First-principles data

optPBE-vdW gives Pt8W (001) in I4/mmm (film thickness 3.9 Å) a workfunction of 5.8 eV.
optB88-vdW gives CoZr2Si (010) in Pmc2_1 (film thickness 5.3 Å) a workfunction of 4.1 eV.
PBEsol predicts that Ru2WTa3 (001) in Imma (film thickness 6.7 Å) has a workfunction of 4.8 eV.
r2SCAN gives a thin film exposing the (100) face of BiIn3Ba (thickness ≈ 7 Å, Pb substituted for the outermost In) a workfunction of 3.3 eV.
PBEsol gives ZnNbSc2 (110) in P4/mmm (film thickness 4.3 Å) a workfunction of 3.6 eV.
r2SCAN+D3(BJ) predicts that a nanosheet of NbZrSe4 in P2/m (1L) (remark: doubtful) has a workfunction of 5.2 eV.
HSE03 gives Cu2ScCaGe2 (11-20) in P-3m1 (film thickness 4.2 Å) a workfunction of 3.7 eV.
r2SCAN gives a thin film exposing the (100) face of rubidium copper trifluoride (ca. 12 Å thick) a workfunction of 6.1 eV.
r2SCAN gives a thin film exposing the (100) face of In8Se (thickness ≈ 11 Å, Al substituted for the outermost In) (remark: doubtful) a workfunction of 4.2 eV.
HSE06 gives CuHfSi2 (100) in P4/nmm (film thickness 9.1 Å) a workfunction of 4.5 eV.
HSE06 gives Rh5Ge2Si (100) in Pbam (film thickness 8.1 Å) a workfunction of 4.5 eV.
PBEsol gives Ta2Zr4C5 (110) in C2/m (film thickness 9.3 Å) a workfunction of 2.8 eV.
HSE06 predicts that Ir2Si (010) in Pnma (film thickness 4.0 Å) has a workfunction of 5.2 eV.
PBEsol predicts that B27-titanium monoboride (110) (film thickness 8.1 Å) has a workfunction of 3.9 eV.
LDA gives Bi substituting for Te (site 1 of 3) in a sheet of V2Te3 (16.7% Bi-doped) (remark: doubtful) a workfunction of 4.8 eV.
HSE06 gives VTaB3 (001) in Cmcm (film thickness 4.6 Å) a workfunction of 4.8 eV.
r2SCAN+rVV10 gives Ag4Pd5Mg (101) in P4/mmm (film thickness 12.3 Å) (remark: doubtful) a workfunction of 4.5 eV.
r2SCAN+SOC predicts that PdIrLa2 (110) in P4/mmm (film thickness 10.1 Å) has a workfunction of 2.6 eV.
AM05 predicts that Se substituting for S (next to 2 Mn and 1 Ta) in a sheet of TaMn2S6 (1 in 18) (remark: doubtful: the result may have an error that comes from the set-up or the analysis) has a workfunction of 5.5 eV.
vdW-DF3-opt1 predicts that a (111) film of K2TcCl6 (about 11 Å thick, with Rb for the outermost K) has a workfunction of 5.3 eV.
PBEsol predicts that NiRb2Sb2 (100) in Cmcm (film thickness 11.0 Å) has a workfunction of 3.0 eV.
PBEsol gives FeTi4 (100) in I4/m (film thickness 3.5 Å) a workfunction of 3.6 eV.
r2SCAN predicts that a thin film exposing the (11-20) face of BiZrHfSb (thickness ≈ 10 Å, As substituted for the outermost Bi) has a workfunction of 4.0 eV.
LDA gives a thin film exposing the (110) face of SnTi3 (thickness ≈ 10 Å, Si substituted for the outermost Sn) (remark: doubtful) a workfunction of 4.6 eV.